Formula & Space group & System & Functional & Result \\
\hline
ordered In₀.₅Al₀.₅N & Pmn2₁ & neutral In vacancy (site 1 of 2), 32-atom host supercell, chemical potentials taken from the elemental phases & PET-OMat-S (machine-learned potential) & defect formation enthalpy ΔH_f 5.63 eV \\
ZnSnSb2 & I-42d & Ge substituting for Sn, 1 in 10 & r2SCAN & theoretical energy separation between the highest filled and lowest empty states 0.160 eV \\
RbKNaSb(10-10) & P-3m1 & thickness t = 9.7 Å & PBEsol & ionisation energy 2.44 eV \\
Ti2TaNbC4 & P4mm & - & r2SCAN & lattice constant a 3.120 Å; c 8.806 Å \\